Computed values

Pt(MeCp)Me3 adsorbed on bare TiN(111), ending in Ti, coverage 1.08 per nm², intact / vdW-DF2 (remark: the program warned about an electronic state; partly dissociated, with a bond stretched by over 18%; at best metastable, as a reacted form is lower in r2SCAN+rVV10) / shortest C(adsorbate)-Ti(surface) bond length 2.11 angstrom